Computed values

Zr$_{4}$CN$_{3}$ (Pm$\bar{3}$m) by SCAN → N(E) within ~0.2 eV of E$_{F}$ 0.278 states/eV per atom
YAu$_{2}$ (I4/mmm) by DFT-HSE06 → N(E) within ~0.2 eV of E$_{F}$ 0.302 states/eV per atom, ⟨v$_{F}$⟩ 7.413 10⁵ m/s
LaLu$_{2}$Cu (P4mm) by DFT (LDA) → N(E) within ~0.2 eV of E$_{F}$ 1.326 states/eV per atom, ⟨v$_{F}$⟩ 2.815 10⁵ m/s, G$_{Hill}$ 25.19 GPa, isotropic Young's modulus in the Voigt–Reuss–Hill (VRH) scheme 65.61 GPa, C11 89.17 GPa, C12 34.88 GPa
V2S3 (R-3c), at 4 GPa by N12 → N(E) within ~0.2 eV of E$_{F}$ 0.455 states/eV per atom